First-principles data

rev-vdW-DF2//r2SCAN+rVV10 run on C2H2 on α-cristobalite SiO2(101) with 4.9 single silanols per nm², associative (non-dissociative) adsorption at 0.61 nm⁻² (remark: the same calculation in r2SCAN+rVV10 missed its lab check; at best metastable, as a reacted form is lower in r2SCAN+rVV10) finished: adsorption energy (negative if bound) = -0.31 eV
rev-vdW-DF2 run on cyclo[C(CH2CH3)(SiH3)CHCHCHCH]* on Ni-terminated δ-Ni2Si(100) (b < a < c setting) (remark: this method missed its lab check) finished: adsorption energy (negative if bound) = -3.08 eV, formation energy (against CH4(g), SiH4(g) and H2(g)) = 4.14 eV
RPBE-D3//r2SCAN+rVV10 run on Hf(NMe2)4 adsorbed on bare MgO(100), associative (non-dissociative) adsorption at 0.71 nm⁻² (remark: not checked against measurements) finished: adsorption energy (negative if bound) = -2.06 eV
ωB97M-V//r2SCAN+rVV10 run on HfCl4 adsorbed on the hydroxylated (-111) surface of monoclinic ZrO2 carrying 2.3 terminal OH, 2.3 bridging OH and 2.3 H2O per nm², associative (non-dissociative) adsorption at 0.75 nm⁻² (remark: not checked against measurements; a bond of the surface opens) finished: adsorption energy (negative if bound) = -3.12 eV
RPBE//rev-vdW-DF2 run on SiF3N(CH3)2 adsorbed on Ni/Si-terminated NiSi(111) (remark: the same calculation in rev-vdW-DF2 missed its lab check) finished: adsorption energy (negative if bound) = 0.42 eV, formation energy (against CH4(g), NH3(g), SiH4(g), HF(g) and H2(g)) = -1.23 eV
rev-vdW-DF2 run on Cu(111) with adsorbed GeH2 and no other surface species or termination layer, associative (non-dissociative) adsorption at 1.14 nm⁻² (remark: the same calculation in r2SCAN+rVV10 missed its lab check; at best metastable, as a reacted form is lower in r2SCAN+rVV10) finished: adsorption energy (negative if bound) = -2.36 eV
CCSD(T)-corrected RPA+rSE//r2SCAN+rVV10 run on SiH2Cl2 on a Si(100)-(2×1) slab whose dimers each hold one OH and one H, with all OH on the same side of the row, associative (non-dissociative) adsorption at 0.85 nm⁻² (remark: not checked against measurements) finished: adsorption energy (negative if bound) = -0.44 eV
rev-vdW-DF2//r2SCAN+rVV10 run on RuO4 adsorbed on bare monoclinic HfO2(-111), coverage 0.76 per nm², intact (remark: not checked against measurements; the gap nearly closes, so it's sensitive to the cell and method) finished: adsorption energy (negative if bound) = -1.04 eV
ωB97M-V//r2SCAN+rVV10 run on VCl4 on hydroxylated α-Al2O3(0001) with 15.3 bridging OH per nm², associative (non-dissociative) adsorption at 0.73 nm⁻² (remark: not checked against measurements; a bond of the surface opens) finished: adsorption energy (negative if bound) = -1.85 eV
rev-vdW-DF2 run on IrH(PF3)4 adsorbed on Ir(111) (remark: this method missed its lab check; some starts fell apart, so it may be short-lived) finished: adsorption energy (negative if bound) = -0.65 eV, formation energy (against Ir(s), HF(g), PH3(g) and H2(g)) = -8.26 eV
RPBE//rev-vdW-DF2 run on MoO2Cl2 adsorbed on Mo(321) already carrying 10.8 O adatoms per square nanometre, surface cell area 1.11 nm² (remark: the same calculation in rev-vdW-DF2 missed its lab check on clean surfaces; the layer rearranges into a higher form than its reference, and a lower one may exist; an adsorbed state may be short-lived) finished: adsorption energy (negative if bound) = -0.34 eV
RPBE-D3//r2SCAN+rVV10 run on HF adsorbed on Ge(100)-(2×1), with one Cl on each dimer atom, coverage 0.78 per nm², intact (remark: not checked against measurements) finished: adsorption energy (negative if bound) = -0.23 eV
RPBE-D3//r2SCAN+rVV10 run on O3 adsorption on fluorinated rutile-phase SnO2(110) (4.7 F_t and 4.7 F_br per nm²), associative (non-dissociative) adsorption at 0.78 nm⁻² (remark: not checked against measurements; depends on the slab's thickness) finished: adsorption energy (negative if bound) = -0.14 eV
r2SCAN+rVV10//rev-vdW-DF2 run on Nb(N(CH3)2)5 on Si-terminated NbSi2(10-12) (remark: the same calculation in rev-vdW-DF2 missed its lab check) finished: adsorption energy (negative if bound) = -1.00 eV, formation energy (against Nb(s), CH4(g), NH3(g) and H2(g)) = 9.11 eV
RPA@PBEsol//r2SCAN+rVV10 run on ZnEt2 adsorbed on β-Si3N4(0001) with 6.0 NH2 and 6.0 NH per nm², associative (non-dissociative) adsorption at 0.67 nm⁻² (remark: not checked against measurements) finished: adsorption energy (negative if bound) = -0.50 eV
vdW-DF2 run on Pt(111) with adsorbed HfCl4 and no other surface species or termination layer, associative (non-dissociative) adsorption at 0.94 nm⁻² (remark: the same calculation in r2SCAN+rVV10 missed its lab check) finished: adsorption energy (negative if bound) = -0.84 eV
rev-vdW-DF2 run on Cl adatom on Ru(0001) with 1 ML of fcc-site H, at an adsorbate coverage of 0.99 per square nanometre (remark: not checked against measurements) finished: adsorption energy (negative if bound) = -2.40 eV, adsorption energy (against half a free Cl2 molecule) = -0.99 eV
vdW-DF2 run on Co(0001) with adsorbed PH3 and no other surface species or termination layer, associative (non-dissociative) adsorption at 1.19 nm⁻² (remark: the same calculation in r2SCAN+rVV10 missed its lab check; at best metastable, as a reacted form is lower in r2SCAN+rVV10) finished: adsorption energy (negative if bound) = -0.79 eV
optB88-vdW//rev-vdW-DF2 run on SiH2Cl2 adsorbed on Si-terminated C54-TiSi2(111) precovered with 3.7 N(CH3)2 per nm², 1.36 nm² cell (remark: the same calculation in rev-vdW-DF2 missed its lab check on clean surfaces; an adsorbed state may be short-lived; it may split as it lands) finished: adsorption energy (negative if bound) = -0.47 eV
rev-vdW-DF2 run on Ru(tmm)(CO)3 adsorbed on Al-terminated RuAl(100), tmm: trimethylenemethane (remark: this method missed its lab check) finished: adsorption energy (negative if bound) = -1.53 eV, formation energy (against Ru(s), CH4(g), H2O(g) and H2(g)) = 8.74 eV
optB88-vdW//rev-vdW-DF2 run on SiH2I2/CoSi2(111) (Si-terminated) (remark: the same calculation in rev-vdW-DF2 missed its lab check) finished: adsorption energy (negative if bound) = -0.63 eV, formation energy (against HI(g), SiH4(g) and H2(g)) = -2.00 eV
RPA@PBEsol//r2SCAN+rVV10 run on H2S adsorbed on the clean anatase TiO2(101) surface, associative (non-dissociative) adsorption at 0.86 nm⁻² finished: adsorption energy (negative if bound) = -0.62 eV
r2SCAN+rVV10 run on AlMe3 adsorbed on bare tetragonal W2N(001), of the β-Mo2N type, coverage 0.68 per nm², intact (remark: this method missed its lab check; counts from the monomer, though the vapour can be largely dimers; the surface is metastable, as it has a lower form) finished: adsorption energy (negative if bound) = -3.10 eV
RPBE-D3//r2SCAN+rVV10 run on ZrCp(NMe2)3 adsorbed on 4H-SiC(0001), with one H on each top Si atom, coverage 1.02 per nm², intact (remark: not checked against measurements) finished: adsorption energy (negative if bound) = -0.66 eV
RPBE//rev-vdW-DF2 run on SiClI3/TaSi2(10-12) (Si-terminated) (remark: the same calculation in rev-vdW-DF2 missed its lab check) finished: adsorption energy (negative if bound) = 0.44 eV, formation energy (against HCl(g), SiH4(g), HI(g) and H2(g)) = -1.96 eV
rev-vdW-DF2 run on CH3F adsorbed on Al-terminated Al3Ta(110) (remark: this method missed its lab check) finished: adsorption energy (negative if bound) = -0.27 eV, formation energy (against CH4(g), HF(g) and H2(g)) = 0.84 eV
optB88-vdW//rev-vdW-DF2 run on SiFI3/PtSi(011), Si-terminated, axes b < a < c (remark: the same calculation in rev-vdW-DF2 missed its lab check; a pose with a barely broken bond is lower; some starts fell apart, so it may be short-lived) finished: adsorption energy (negative if bound) = -0.77 eV, formation energy (against HF(g), SiH4(g), HI(g) and H2(g)) = -4.04 eV
HSE06-D3//r2SCAN+rVV10 run on acetic acid on the clean InP(110) surface, associative (non-dissociative) adsorption at 0.68 nm⁻² (remark: the same calculation in r2SCAN+rVV10 missed its lab check) finished: adsorption energy (negative if bound) = -1.12 eV
r2SCAN+rVV10 run on HfCl4 on a GaN(0001) slab with OH on three out of four top Ga atoms and H2O on the others, associative (non-dissociative) adsorption at 0.95 nm⁻² (remark: not checked against measurements; the slab has an unscreened polarization field; the surface is metastable, as it has a lower form; a bond of the surface opens) finished: adsorption energy (negative if bound) = -2.25 eV
optB88-vdW//rev-vdW-DF2 run on CH3CH2CH3 adsorbed on Si-terminated tetragonal MoSi2(112) (remark: the same calculation in rev-vdW-DF2 missed its lab check) finished: adsorption energy (negative if bound) = -0.39 eV, formation energy (against CH4(g) and H2(g)) = 0.94 eV
RPBE-D3//r2SCAN+rVV10 run on MgCp2 adsorbed on bare Si0.5Ge0.5(100), with buckled dimers (p(2×2)), associative (non-dissociative) adsorption at 0.82 nm⁻² (remark: the same calculation in r2SCAN+rVV10 missed its lab check; partly dissociated, with a bond stretched by over 18%; one random arrangement of the alloy) finished: adsorption energy (negative if bound) = -1.57 eV
rev-vdW-DF2//r2SCAN+rVV10 run on B2H6 adsorbed on fluorinated wurtzite ZnO(10-10), with 11.9 F per nm², coverage 0.75 per nm², intact (remark: not checked against measurements; the surface is metastable, as it has a lower form; at best metastable, as a reacted form is lower in r2SCAN+rVV10) finished: adsorption energy (negative if bound) = -0.27 eV